Computed values

Within r2SCAN with HSE06's shift, non-crystalline Se-S-Ag (25 at.% S and 10 at.% Ag, balance Se) (remark: a learned potential made the glass) is found to have an index of refraction (n) for 1550 nm light of 2.986. non-crystalline Se-As-Te (39 at.% As and 9 at.% Te, balance Se) was studied in r2SCAN with HSE06's shift (remark: a learned potential made the glass), where its index of refraction (n) for 1550 nm light equals 3.106. amorphous Sb43S44Se13 was studied in r2SCAN with HSE06's shift (remark: a learned potential made the glass), where its index of refraction (n) for 1550 nm light equals 3.057. amorphous Ge26Te35Se32S7 was studied in r2SCAN with HSE06's shift (remark: a learned potential made the glass), where its index of refraction (n) for 1550 nm light equals 3.086. non-crystalline Te-Ge-Sb (13 at.% Ge and 8 at.% Sb, balance Te) was studied in r2SCAN with HSE06's shift (remark: a learned potential made the glass), where its index of refraction (n) for 1550 nm light equals 4.707. Within r2SCAN with HSE06's shift, amorphous Si21Te79 (remark: a learned potential made the glass) is found to have an index of refraction (n) for 1550 nm light of 3.584. Within r2SCAN with HSE06's shift, non-crystalline Se-Ge (49 at.% Ge, balance Se) (remark: a learned potential made the glass) is found to have an index of refraction (n) for 1550 nm light of 3.474. Within r2SCAN with HSE06's shift, non-crystalline Se-Ge-As (27 at.% Ge and 15 at.% As, balance Se) (remark: a learned potential made the glass) is found to have an index of refraction (n) for 1550 nm light of 2.695.